Simulation summary

When layered perovskite Sr$_{2}$Nb$_{2}$O$_{7}$ [Cmc2$_{1}$] is calculated with SevenNet-0 (machine-learned potential), the formation energy is -2.9 eV/atom.
When Bi2In2S5O [P1] (-2.25% biaxial strain in the (010) plane, other dimensions held) is calculated with vdW-DF-C09, the calculated E$_{g}$ is 1.2 eV.
When Li$_{2}$SnGeSe$_{3}$S [Cm] is calculated with DFT (PBEsol), the mean atomic volume is 23 Å³ per atom.
We ran rVV10 on ZnIn$_{2}$O$_{4}$ [R3m] and found that its lowest q = 0 optical phonon frequency ν$_{opt}$ (minus sign if imaginary) is 70.87 cm⁻¹.
We ran PET-OMat-S+D3(BJ) (machine-learned potential) on SO$_{2}$ [P2$_{1}$2$_{1}$2$_{1}$] and found that its lowest q = 0 optical phonon frequency ν$_{opt}$ (minus sign if imaginary) is 56.93 cm⁻¹.
When Zr2As [I4/mmm] (at 8 GPa) is calculated with DFT-LDA, the density of electronic states g(E) within roughly 0.2 eV on either side of the Fermi level is 0.542 states/eV per atom.
We ran GAM on Mg$_{2}$ZnBN$_{3}$ [P6$_{3}$/mmc] and found that its K$_{0}$ is 103 GPa.
We ran DFT (r2SCAN) on LiYAuIn [F$\bar{4}$3m] and found that its calculated E$_{g}$ is 0.2 eV.
We ran DFT (r2SCAN) on HfSnO$_{4}$ [P2$_{1}$/m] and found that its Hill shear modulus is 67.96 GPa, its VRH Young's modulus is 179.4 GPa, its ν$_{VRH}$ is 0.320, its v$_{L}$ (polycrystal) is 5.427 km/s and its transverse acoustic velocity v$_{T}$ in polycrystalline form is 2.793 km/s.
We ran r²SCAN+D4 on Ga2Al3As3Sb2 [Imm2] and found that its formation energy is -0.4 eV/atom.
When BaSiF [R$\bar{3}$m] is calculated with SevenNet-l3i5 (machine-learned potential), the formation energy is -2.1 eV/atom.
We ran hybrid DFT (HSE06) on Cs$_{2}$SnCd$_{2}$Te$_{4}$ [C2/m] and found that its calculated E$_{g}$ is 1.5 eV.
We ran DFT (PBEsol) on Rb$_{2}$CdF$_{2}$Br$_{2}$ [I4/mmm] and found that its formation energy is -2.0 eV/atom.
We ran optB86b-vdW on CrNi$_{5}$ [Cmmm] (using the WNi$_{5}$ cell parameters) and found that its net spin moment is 0.3 μB/atom.
We ran HISS on YNi$_{3}$Ga$_{2}$ [Cmmm] and found that its density of electronic states g(E) within roughly 0.2 eV on either side of the Fermi level is 0.528 states/eV per atom.
When ScCuAl$_{2}$ [P4/mmm] is calculated with LDA+SOC, the density of electronic states g(E) within roughly 0.2 eV on either side of the Fermi level is 0.539 states/eV per atom.